With CCSD(T)//PBE0-D3(BJ), we obtain for the gas-phase reaction cyclo[CH(CH3)CH2CH2CH2CH2CH2] → cyclo[C(CH3)CH2CH2CH2CH2CH2] + H (remark: not checked against measurements) a reaction enthalpy Δ_rH at T = 298 K of 407.3 kJ mol⁻¹.